DFT results

AuF<sub>2</sub> (space group #64) by r2SCAN+rVV10 -> in-plane electron effective mass 1.8 m_e, electron density-of-states effective mass 4.3 m_e, effective conduction band density of states (300 K) 2.3e+20 cm⁻³, gap to the next-higher conduction band in the same spin channel 3.17 eV, effective mass of holes 1.4 m_e, in-plane hole effective mass 0.99 m_e
MgPaBr6 (space group C2/m) by r2SCAN+rVV10 -> volume 32 Å3/atom
ZrNi<sub>4</sub>Ga<sub>2</sub>Al (space group #166) by r2SCAN meta-GGA -> unscreened Drude plasma energy 5.03 eV, minimum Drude plasma frequency over polarization directions 4.61 eV, lowest plasmon excitation energy 16.75 eV, Q<sub>LSP</sub> (−ε′/ε″) at 633 nm 0.16, α<sub>s</sub> (opaque sample) 37 %, T<sub>vis</sub> of a 10 nm film 31 %
CaHBr<sub>2</sub> (space group #12) by r2SCAN + SOC -> magnitude of the valence-band spin splitting 0.00 meV, spin-splitting coefficient α<sub>VB</sub> 0.00 eV Å, conduction band spin-splitting energy 0.00 meV, spin-splitting coefficient α<sub>CB</sub> 0.00 eV Å
ErGa2 (space group P6/mmm) by r2SCAN meta-GGA -> stiffness matrix element C<sub>11</sub> 201 GPa, stiffness matrix element C<sub>12</sub> 67.3 GPa, stiffness matrix element C<sub>13</sub> 33.3 GPa, stiffness matrix element C<sub>33</sub> 127 GPa, stiffness matrix element C<sub>44</sub> 58.1 GPa
Hf<sub>5</sub>NbN<sub>6</sub> (space group #12) by r2SCAN meta-GGA -> unscreened Drude plasma energy 5.80 eV, minimum Drude plasma frequency over polarization directions 5.44 eV, lowest plasmon excitation energy 3.69 eV, spectral width of the transmission window above the plasmon 0.00 eV, Q<sub>LSP</sub> (−ε′/ε″) at 633 nm 2.2, α<sub>s</sub> (opaque sample) 20 %
Ca<sub>8</sub>Sn<sub>2</sub>Ge (space group #12) by r2SCAN meta-GGA -> plasma frequency 1.82 eV, v<sub>F</sub>,rms 2.85 ×10⁵ m/s, interconnect figure of merit ρλ 46.4 ×10⁻¹⁶ Ω m², smallest intraband plasma frequency 1.37 eV, max. plasma freq. 2.35 eV, best-axis ρλ 30.9 ×10⁻¹⁶ Ω m²
Ba<sub>2</sub>Sr<sub>5</sub>Ca<sub>2</sub> (space group #12) by r2SCAN meta-GGA -> logarithmic volume derivative of the magnetic moment 0.44, bulk modulus −V(∂P/∂V) 11.0 GPa
Mn<sub>3</sub>O(SeO<sub>3</sub>)<sub>3</sub> (space group #12) by r2SCAN+U -> stiffness matrix element C<sub>46</sub> -5.7 GPa
VNi<sub>14</sub>Cu (space group #123) by r2SCAN meta-GGA -> volume magnetization μ<sub>0M</sub> 0.50 T, electron spin polarisation at ε<sub>F</sub> -68 %
Hf<sub>5</sub>FeSb<sub>2</sub> (space group #140), 121Sb Mössbauer spectroscopy by r2SCAN meta-GGA -> antimony isomer shift referenced to InSb 2.29 mm/s, Sb quadrupole coupling constant -6.20 mm/s, main component V<sub>zz</sub> of the EFG tensor at Sb 14.2 ×10²¹ V/m², asymmetry parameter of the electric field gradient at Sb 0.81
Pt<sub>3</sub>Cu<sub>3</sub>In<sub>2</sub> (space group #47) by r2SCAN meta-GGA (remark: metallic, and in good metals electrons carry most of the heat) -> K/G 2.81, longitudinal sound velocity 4.29 km s⁻¹, speed of sound (transverse waves) 2.11 km s⁻¹, average speed of sound 2.37 km s⁻¹, Debye temperature 285 K, minimum lattice thermal conductivity 0.78 W/mK